Formula & System & Method & Remark & Closest-contact distance between adsorbate O and surface Ge atoms not bonded to each other [Å] & Largest-magnitude change in O-O bond length on adsorption (signed) [Å] \\
\hline
O2 adsorbed on H-terminated Ge(110), with one H on each top Ge atom & coverage 0.74 per nm², intact & r2SCAN+rVV10 & at best metastable, as a reacted form is lower in r2SCAN+rVV10 & 3.56 & 0.001 \\